{"formula": "MgNaRbO2", "sg": "C2/c, no. 15", "case": "-1.5% equibiaxial strain in (001)", "xc": "HSE06", "calculated bandgap [eV]": 4.3}
{"formula": "AlSc6N7", "sg": "Immm, no. 71", "case": "-1.6% equibiaxial strain in (001)", "xc": "r2SCAN", "remark": "without LO-TO splitting", "ω_max(Γ) [cm-1]": 730}
{"formula": "AuCuY2", "sg": "Fm-3m, no. 225", "xc": "LAK", "calculated bandgap [eV]": 0.0}
{"formula": "AlIn4CuTe8", "sg": "P-42m, no. 111", "xc": "PBEsol", "remark": "doubtful", "c-axis lattice thermal conductivity at 300 K [W m-1 K-1]": 1.821}
{"formula": "PdP2S6", "sg": "Pmna, no. 53", "xc": "WC", "remark": "doubtful: it includes the strain energy of another functional's geometry", "E_f [eV atom⁻¹]": -0.2}
{"formula": "SrAg4As2", "sg": "R-3m, no. 166", "xc": "MS-B86bl", "mean atomic volume [Å3/atom]": 21}
{"formula": "Mn4CdSe4Te", "sg": "Cm, no. 8", "xc": "r2SCAN", "remark": "not the ground state", "largest local spin magnetic moment μ_spin [μ_B]": 4.453}
{"formula": "BiCdKCl6", "sg": "P312, no. 149", "xc": "PBEsol", "bulk modulus B_0 [GPa]": 14}
{"formula": "Li2Mg2SbBi", "sg": "P4mm", "xc": "PET-OMat-S (machine-learned potential)", "E_f [eV atom⁻¹]": -0.4}
{"formula": "Ti4C5", "sg": "I4/m, no. 87", "xc": "AM05", "remark": "doubtful: it includes the strain energy of another functional's geometry", "E_f [eV atom⁻¹]": 0.0}
{"formula": "Pd2Lu2Ge", "sg": "Immm, no. 71", "xc": "r2SCAN", "average DOS within approximately ±0.2 eV of the Fermi level [states/eV per atom]": 0.544, "ħω_p (directional average) [eV]": 4.078, "mean ρ_0 × λ over crystal directions [10⁻¹⁶ Ω m²]": 15.27}
{"formula": "PbSr4TeSe4", "sg": "I4/m, no. 87", "xc": "r2SCAN", "ε_s": 22}
{"formula": "CuCo2Ti3", "sg": "P4/mmm, no. 123", "case": "under biaxial strain of +3% in the (001) plane, other dimensions fixed", "xc": "EAM (force field)", "remark": "without LO-TO splitting", "ω_max(Γ) [cm-1]": 240}
{"formula": "Ba2SiGeO6", "sg": "Fm-3m, no. 225", "xc": "HSE06", "calculated bandgap [eV]": 1.8}
{"formula": "La3AlS6", "sg": "P3m1", "xc": "SCAN0", "calculated bandgap [eV]": 2.7}
{"formula": "W2Nb2Si7Ge", "sg": "I4mm", "xc": "PBEsol", "bulk modulus B_0 [GPa]": 203}